Simulation summary

r²SCAN run on Ca4N3 (I-43d) finished: density = 3.11 g/cm³, energy above competing phases = 144 meV/atom, cohesive energy = 4.02 eV/atom, states at Fermi level = 0.80 per eV per atom
PBE run on orthorhombic Sr₂Sn (Pnma) finished: density = 4.21 g/cm³, energy above competing phases = -53 meV/atom, cohesive energy = 2.76 eV/atom; vs expt.: density = 4.29 g/cm³ (NiSiTi type, X-ray diffraction)
r²SCAN run on monoclinic Na₃Ni₂CoO₆ (C2/m) finished: density = 4.93 g/cm³, energy above competing phases = 9 meV/atom, cohesive energy = 4.31 eV/atom, states at Fermi level = 0.04 per eV per atom
r²SCAN run on hexagonal PdVS₂ (P6₃/mmc) finished: density = 5.78 g/cm³, energy above competing phases = 77 meV/atom, cohesive energy = 4.50 eV/atom, states at Fermi level = 0.51 per eV per atom
r²SCAN run on cubic Ti₄Co₂N (Fd3̄m) finished: density = 6.08 g/cm³, energy above competing phases = 40 meV/atom, cohesive energy = 5.53 eV/atom, states at Fermi level = 0.53 per eV per atom
r²SCAN run on KPbNbTcO6 (P4/nmm) finished: density = 6.96 g/cm³, energy above competing phases = -8 meV/atom, cohesive energy = 5.49 eV/atom
r2SCAN+rVV10 run on LaAsTe (Pnma) finished: density = 6.58 g/cm³, energy above competing phases = 39 meV/atom, cohesive energy = 4.75 eV/atom, states at Fermi level = 0.16 per eV per atom
r²SCAN run on monoclinic Cs₃RbO₂ (Pm) finished: density = 4.54 g/cm³, energy above competing phases = 55 meV/atom, cohesive energy = 2.46 eV/atom